First-principles data

formula  case  theory  remark  length of the shortest adsorbate-to-surface H-Ta bond [Å]
atomic H adsorbed on bare θ-TaN(0001), ending in Ta  coverage of 1.12 nm⁻²  r2SCAN+rVV10  the surface is metastable, as it has a lower form  1.99